According to r²SCAN molecular dynamics, the recoil ejection of Pt from the surface of bare Pt(111) (kick along the outward normal to the Pt atom, which has 9 Pt-Pt bonds to the surface and is outermost, 0.80 nm² cell at 0 K, one trajectory after a recoil of 7.781 eV) has a Pt restoring force (t = 21.26 fs) of 1.65 eV/Å, a Pt restoring force (t = 38.55 fs) of 2.30 eV/Å, a Pt restoring force (t = 61.22 fs) of 2.80 eV/Å, a Pt restoring force (t = 82.81 fs) of 2.85 eV/Å, a Pt restoring force (t = 114.23 fs) of 2.28 eV/Å and a Pt restoring force (t = 150.23 fs) of 1.56 eV/Å.